Na5NpO6 in C2/m, K substituting for Na (site 3 of 3), 1 in 15 by r2SCAN → substitutional energy 0.8 eV
monoclinic Pb3SnS4 in P21/m, Pb-site Li (site 2 of 3), 1-in-12 replacement by PBEsol (remark: doubtful) → substitutional energy -0.8 eV
orthorhombic CaAs2 in Pnma, As-site Te (7-fold site), 1-in-16 replacement by r2SCAN+rVV10 (remark: doubtful: it includes the strain energy of another functional's geometry) → substitutional energy 0.5 eV
tetragonal Rh2PtAl in I-4m2, Al-site Pb, 1-in-8 replacement by LDA (remark: doubtful: it includes the strain energy of another functional's geometry) → substitutional energy 2.5 eV
trigonal CaZn2P2 in P-3m1, P-site Te, 1-in-12 replacement by r2SCAN → substitutional energy 1.1 eV
FeF3 in I41/amd, Pb substituting for Fe, 1 in 8 by r2SCAN+rVV10 → substitutional energy 2.2 eV
orthorhombic copper germanium sulfide (Cu2GeS3) in Imm2, S-site O (next to 2 Cu and 2 Ge), 1-in-15 replacement by PBEsol → substitutional energy -0.8 eV
tetragonal NiCo2Se4 in I41/amd, Se-site Sb, 1-in-16 replacement by r2SCAN → substitutional energy 0.9 eV
palmierite-type strontium orthovanadate, Sr-site Pb (10-fold site), 1-in-6 replacement by WC (remark: doubtful: it includes the strain energy of another functional's geometry) → substitutional energy 4.4 eV
Si7GeSn6 in Imm2, Mg substituting for Sn (site 6 of 6), 1 in 12 by MACE-MPA-0 (machine-learned potential) → substitutional energy 0.8 eV
rhombohedral Ga2AlAs3 in R3, Al-site Sn (site 1 of 2), 1-in-8 replacement by r2SCAN (remark: doubtful) → substitutional energy 2.0 eV
cubic Pd3In in Pm-3m, In-site Nb, 1-in-8 replacement by LDA (remark: doubtful: it includes the strain energy of another functional's geometry) → substitutional energy -1.1 eV
hexagonal pentatitanium trisilicide (Ti5Si3) in P63/mcm, Ti-site Co (15-fold site), 1-in-20 replacement by mBEEF (remark: doubtful: it includes the strain energy of another functional's geometry) → substitutional energy 1.8 eV
trigonal CoCu3Al6 in P3m1, Al-site Si (site 6 of 6), 1-in-18 replacement by WC (remark: doubtful: it includes the strain energy of another functional's geometry) → substitutional energy 0.8 eV
AgBi2Se3Cl in P21/m, S substituting for Cl, 1 in 4 by r2SCAN → substitutional energy 2.0 eV
monoclinic In2Ga5PAs6 in Cm, As-site Si (site 1 of 6), 1-in-18 replacement by r2SCAN (remark: doubtful) → substitutional energy 1.5 eV
RuPtAl2 in P4/mmm, Pd substituting for Pt, 1 in 8 by HSE06 → substitutional energy 0.4 eV
Mo3S4 in R-3, Cr substituting for Mo, 1 in 12 by PBEsol → substitutional energy 0.2 eV
orthorhombic YPt5Pd2 in Pbam, Pd-site Zn, 1-in-8 replacement by HSE06 → substitutional energy -1.0 eV
rhombohedral potassium tribromide (KBr3) in R-3m, Br-site Cl (2-fold site), 1-in-24 replacement by HSE06 → substitutional energy 0.3 eV
L12 Fe3Ga, Ga-site Hg, 1-in-8 replacement by PBEsol → substitutional energy 1.9 eV
Ti3Ga5 in Pmmm, W substituting for Ti (next to 8 Ga and 4 Ti), 1 in 12 by r2SCAN-L (remark: doubtful: it includes the strain energy of another functional's geometry) → substitutional energy 1.2 eV
chalcopyrite CdGeAs2 in I-42d, N substituting for As, 1 in 16 by PBEsol → substitutional energy 1.0 eV
HfZr2S6 in R-3, Sn substituting for Hf, 1 in 4 by LDA (remark: doubtful: it includes the strain energy of another functional's geometry) → substitutional energy 4.2 eV
NbIr3 in Pm-3m, Mo substituting for Ir, 1 in 24 by PET-OMAD-S (machine-learned potential) → substitutional energy 1.0 eV
orthorhombic Ti3SiO in Cmcm, Si-site Ge, 1-in-6 replacement by MACE-MPA-0 (machine-learned potential) → substitutional energy 0.3 eV
CsSnTe2S in P-1, Sb substituting for S, 1 in 6 by HSE06 (remark: doubtful: it includes the strain energy of another functional's geometry) → substitutional energy 2.1 eV
hexagonal Fe5Si3 in P63/mcm, Si-site Ir, 1-in-12 replacement by PBEsol → substitutional energy 2.7 eV
monoclinic HgZn2Te3 in Pm, Zn-site Sb (site 4 of 4), 1-in-8 replacement by r2SCAN+rVV10 (remark: doubtful) → substitutional energy 2.7 eV
monoclinic Ti4Ga2AlGe5 in C2, Ti-site Zr (12-fold site), 1-in-16 replacement by r2SCAN → substitutional energy -0.6 eV
trigonal Hg2Zn6S5Se3 in P3m1, S-site P (site 4 of 5), 1-in-15 replacement by PBEsol → substitutional energy 2.1 eV
W2Rh9Zn in P4/mmm, Li substituting for Zn, 1 in 4 by PBEsol → substitutional energy 0.6 eV